r²SCAN+rVV10 with HSE06 band edges run on 3R-MoS2 (R3m, rhombohedral), Co_i, chemical potentials referenced to the elemental phases (remark: a lower state may be missing; not checked against measurements) finished: defect formation enthalpy with the Fermi energy at midgap = 1.03 eV, thermodynamically stable charge state at EF = E_VBM + Eg/2 = 1 e